DFT results

compound; space group; functional; remark; enthalpy of mixing ΔH_mix from the Pm3̄m end members YbIn and GdIn [meV atom⁻¹]
Yb₂GdIn₃; P3̄m1; DFT (r2SCAN); doubtful: the cell and its end members may not have kept one structure; 2.620